- PrRbS2 (R-3m): r²SCAN+rVV10 (remark: 4f moments left out) magnetization M 0.00 Bohr magnetons per atom
- pyrochlore silver metaantimonate: DFT (r2SCAN) magnetization M 0.00 Bohr magnetons per atom
- Ni2USi2 (I4/mmm): DFT (r2SCAN) magnetization M 0.00 Bohr magnetons per atom
- Sn3Ti4C2 (P-6m2): DFT (r2SCAN) magnetization M 0.00 Bohr magnetons per atom
- Gd2Ni4GaP3 (P4mm): DFT (r2SCAN) magnetization M 0.01 Bohr magnetons per atom
- GaPd (Pm-3m): DFT (r2SCAN) magnetization M 0.00 Bohr magnetons per atom
- IrLaP (P213): DFT (r2SCAN) magnetization M 0.00 Bohr magnetons per atom
- TiOBr (Pmmn): HSE06+D3 magnetization M 0.00 Bohr magnetons per atom
- CsNO2 (caesium nitrite) (Cmcm): DFT (r2SCAN) magnetization M 0.00 Bohr magnetons per atom
- RbMgH3 (Pm-3m): DFT (r2SCAN) magnetization M 0.00 Bohr magnetons per atom
- InAg3F6 (P21/c): DFT (r2SCAN) magnetization M 0.00 Bohr magnetons per atom
- Ir2BaGe2 (I4/mmm): DFT (r2SCAN) magnetization M 0.00 Bohr magnetons per atom
- PbCl2 (plumbous chloride) (P4/nmm): HSE06+D3 magnetization M 0.00 Bohr magnetons per atom
- La2PbI2 (P-3m1): r²SCAN+rVV10 magnetization M 0.00 Bohr magnetons per atom
- ZnGe4AsF (Pmma): DFT (r2SCAN) magnetization M 0.00 Bohr magnetons per atom
- InPt5P (P4/mmm): DFT (r2SCAN) magnetization M 0.00 Bohr magnetons per atom
- YAlO3 (R-3c): DFT (r2SCAN) magnetization M 0.00 Bohr magnetons per atom
- LuSbO4 (Cmmm): r²SCAN+rVV10 magnetization M 0.00 Bohr magnetons per atom
- La2BaC6 (I4/mmm): r²SCAN+rVV10 magnetization M 0.00 Bohr magnetons per atom
- lanarkite (dilead oxide sulfate): DFT (r2SCAN) magnetization M 0.00 Bohr magnetons per atom
- LuAP (lutetium orthoaluminate): r²SCAN+rVV10 magnetization M 0.00 Bohr magnetons per atom
- ordered ScGa0.5Al0.5O3 (P-6m2): r²SCAN+rVV10 magnetization M 0.00 Bohr magnetons per atom
- NaCl-type scandium monoantimonide: BEEF-vdW magnetization M 0.00 Bohr magnetons per atom
- Li3SbSe4 (P-43m): r²SCAN+rVV10 magnetization M 0.00 Bohr magnetons per atom
- BaGeTeO6 (P312): r²SCAN+rVV10 magnetization M 0.00 Bohr magnetons per atom
- Hf4Ga2C3 (R-3m): DFT (r2SCAN) magnetization M 0.00 Bohr magnetons per atom
- Na2PO3 (C2/m): DFT (r2SCAN) magnetization M 0.00 Bohr magnetons per atom
- GaTlF6 (R-3): DFT (r2SCAN) magnetization M 0.00 Bohr magnetons per atom
- TlSbF6 (thallium(I) hexafluoroantimonate) (R-3): r²SCAN+rVV10 magnetization M 0.00 Bohr magnetons per atom
- AlInTeO6 (P312): DFT (r2SCAN) magnetization M 0.00 Bohr magnetons per atom
- Au7Rb3 (Cmmm): DFT (PBE) magnetization M 0.00 Bohr magnetons per atom
- ZnMg2Cl6 (P-31m): DFT (r2SCAN) magnetization M 0.00 Bohr magnetons per atom